DFT results

Calculations on a (100) slab of hafnium vanadium silicide HfVSi (P4/nmm, no. 129) (5.4 Å slab) with r²SCAN yield a mean distance to the nearest neighbour of 2.562 Å, a distance between the film's outermost nuclei of 3.726 Å and a shortest distance between two atoms of 2.488 Å.